Formula & Symmetry & Theory & Result \\
\hline
Pr2CuGe6H3 & C2/m & DFT-r2SCAN & E_form -0.3 eV per atom \\
RbSbO3 & R-3 & r2SCAN+rVV10 & magnetic moment 0.0 Bohr magnetons per atom \\